Simulation summary

Sc at the Σ5 (210)[001] symmetric tilt grain boundary in fcc Ir, one solute atom per 0.83 nm² / RPBE (remark: the same calculation in r2SCAN missed its lab check) / min E$_{seg}$ vs. substitutional solute in bulk Ir (E$_{seg}$ < 0: segregation favored) -0.80 eV